Simulation summary

compound; system; functional; remark; EB(Hf 4f7/2) (adsorbate-free surface E_vac = 0, calibrated to one experimental line) [eV]
hydroxylated monoclinic HfO2(-111), with 2.3 terminal OH and 2.3 bridging OH per nm²; "surface Hf atom (bonded to 6 O, and to Br of the adsorbate; 1.9 Å below the adsorbate-free surface's top heavy atom) beside intact adsorbed Br2, coverage 0.76 per nm²"; r2SCAN ΔSCF on r2SCAN+rVV10 geometries; "its lab check passed, but had no case like this; its calibration, in a metal, may not carry over; less sure for a transition metal in a compound"; 21.48